DFT results

Compound & Symmetry & Case & Method & Density of states within about 0.4 eV of the Fermi level [states/eV per atom] \\
\hline
SrCa$_{3}$Ag$_{3}$Pd & Pmm2 & - & r²SCAN & 0.557 \\
PtPdAgAl & P4mm & $\mathrm{Pd_{Ag}}^{×}$ center, 32-atom host supercell & r2SCAN+SOC & 0.277 \\
WAl$_{5}$ & P6$_{3}$22 & $\mathrm{Na_{W}}$ center, 1-in-8 replacement & HSE & 0.198 \\
ScHfPd$_{4}$Ga$_{2}$ & P$\bar{6}$m2 & - & HSE & 0.446 \\